Simulation summary

- HfZrGeTiO8 (No. 82): r²SCAN+D3(BJ)-ATM calculated band gap 2.60 eV
- Ga2GeSiO7 (No. 8): LDA calculated band gap 2.43 eV
- Cs2ClBr (No. 166), (10-10) surface, d_slab = 7.4 Å: HSE06@PBE calculated band gap 4.70 eV
- HfCoNiSi2 (C2/m), (010) surface, 7.4 Å film: WC calculated band gap 0.00 eV
- LuGaO3 (No. 161): PBE0 calculated band gap 5.47 eV
- In3GaSe3S (No. 6), two-dimensional (2D) nanosheet, layer count 2: r²SCAN calculated band gap 1.55 eV
- Y2Sc2Si3 (No. 187), (11-20) surface, d_slab = 11.8 Å: r²SCAN calculated band gap 0.00 eV
- C (Fmmm), sheet, 5 layers: PBE0 calculated band gap 0.00 eV; vs measured: C (graphene, P6/mmm): band gap 0.26 eV (film, epitaxial monolayer on SiC, substrate-induced gap)